crystal  space group  case  functional  net magnetic moment [μB per atom]
MoCo₅Pt₆  Immm  6 GPa  DFT (PBEsol)  0.73
Fe₂Pt  P3̄m1  -  r²SCAN-L  2.10
Sc₂MnPt₉  I4/mmm  I4/mmm chemical order, 56% hetero-pairs  r2SCAN meta-GGA  0.39
Cr₄C₃O  Cmmm  -  r2SCAN meta-GGA  1.19
FeCoSi  P63/mmc  on the lattice of FeCoGa  r2SCAN meta-GGA  1.17
NiAgPt  Imma  4.5 GPa  DFT (PBEsol)  0.20
MnAl  Pm-3m  +0.8% biaxial strain in the (001) plane  HSE06 hybrid DFT  1.84
MnPtO₃  R3̄  -  DFT (PBEsol)  0.00